formula	symmetry	theory	remark	result
PrNi<sub>2</sub>B<sub>2</sub>C	#139	DFT-r2SCAN	4f moments left out	net magnetic moment 0.0 μB per atom
RhGe	#62	r2SCAN, quasi-harmonic to first order	-	mean linear thermal expansion at 300 K by r2SCAN 11.1 10⁻⁶/K; mean linear thermal expansion from 300 to 1000 K by r2SCAN 11.7 10⁻⁶/K; mean Grüneisen parameter at 300 K by r2SCAN 1.99; thermal pressure coefficient at 300 K by r2SCAN 5.19 MPa/K
In<sub>4</sub>Se<sub>3</sub>S	#160	r2SCAN+rVV10	-	bulk modulus 28 GPa
Sc5O2	C2/c	DFT-r2SCAN	-	shear modulus 64 GPa; Young's modulus 160 GPa